First-principles data

1. aluminium nitride, Ru<sub>Al</sub> defect, charge -1, spin 1, about C3v symmetry, nucleus: Ru with 4 N at 2.11 to 2.13 Å, part of the defect and with the most spin: PBEsol on HSE06 geometries (remark: not checked against measurements; the ground state is unsure) ¹⁰¹Ru NQCC (eQV_zz/h) 164 MHz